Calculated properties

Nb6AgNaO16 (C2) by DFT (r2SCAN) -> highest zone-center phonon frequency of the computed cell 891.9 cm-1, mixing energy relative to AgNb3O8 and NaNb3O8 in the C2/c structure 0.774 meV/atom
rutile SnO2 (P42/mnm) by DFT-PBEsol -> highest zone-center phonon frequency of the computed cell 733.1 cm-1
ordered Si0.625Ge0.375 (P-43m) by DFT (r2SCAN) -> highest zone-center phonon frequency of the computed cell 473.3 cm-1
CsK4ClI4 (Immm) by hybrid DFT (HSE06) -> highest zone-center phonon frequency of the computed cell 119.1 cm-1, mixing energy relative to Cs5ClI4 and K5ClI4 in the Immm structure 9.436 meV/atom
PdZrSrBaO6 (F-43m) by DFT (LDA) -> highest zone-center phonon frequency of the computed cell 813.7 cm-1
Mg2SrP2 (P-3m1) by DFT-PBEsol -> highest zone-center phonon frequency of the computed cell 312.0 cm-1
Cu3AgGe2Se2Te4 (P1) by DFT (r2SCAN) -> highest zone-center phonon frequency of the computed cell 236.8 cm-1, mixing energy relative to Ag2GeSeTe2 and Cu2GeSeTe2 in the Cmc21 structure 4.355 meV/atom
ordered Ba0.5Sr0.5CaSb (I4mm) by DFT-PBEsol -> highest zone-center phonon frequency of the computed cell 223.7 cm-1, mixing energy relative to SrCaSb and BaCaSb in the I4/mmm structure 4.439 meV/atom